Calculated properties

one-shot HSE06 on r2SCAN+rVV10 orbitals and geometries run on isolated slab with 8 metal-atom layers built from bulk ferroelectric Pca21 HfO2 in the (101) orientation, c as polar axis, peroxo groups on both surfaces from 1 additional O per 36 Å² on each (remark: not checked against measurements; it may have no barrier to the lower form; only metastable; the k-mesh can miss a band edge) finished: IE (positive polar face) = 4.85 eV, electron affinity (positive polarization face) = 1.58 eV
one-shot HSE06 on r2SCAN+rVV10 orbitals and geometries run on isolated slab with 8 metal-atom layers built from bulk ferroelectric Pca21 ZrO2 in the (101) orientation, c as polar axis, peroxo groups on both surfaces from 1 additional O per 37 Å² on each (remark: not checked against measurements; it may have no barrier to the lower form; only metastable; the k-mesh can miss a band edge) finished: IE (positive polar face) = 4.80 eV, IE of the P⁻ face = 7.67 eV, electron affinity (positive polarization face) = 1.81 eV, electron affinity (negative polarization face) = 4.68 eV, calculated bandgap (counting any surface states) = 3.0 eV
r2SCAN+rVV10 run on isolated slab with 6 metal-atom layers built from bulk ferroelectric Pca21 Hf0.5Zr0.5O2 in the (010) orientation, polar axis c, Hf and Zr in alternate planes, 2×1 cell, bare, doped with 2 N for O and 1 O vacancy per 53 Å² cell, dopants in the second cation layer (remark: not checked against measurements; the k-mesh can miss a band edge) finished: depth of the valence band maximum below the vacuum level of the face near the dopants = 7.74 eV, IP (far surface) = 8.08 eV, dopant-side electron affinity = 4.22 eV, electron affinity of the far surface = 4.56 eV, calculated bandgap (counting any surface states) = 3.5 eV